DFT results

## NbLi8O6 [P-1]
r2SCAN shifted to the HSE06 gap results
RI (long-wavelength limit): 1.83
electronic dielectric constant: 3.33
refractive index at 589 nm: 1.95
static electronic birefringence: 0.041
refractive-index anisotropy at 589 nm: 0.141
lowest photon energy with direct absorption coefficient α_dir ≥ 1 μm⁻¹: 2.05 eV

## RhTlCs2Br6 [Fm-3m]
r2SCAN+rVV10 results
atomic volume: 33.8 Å³ per atom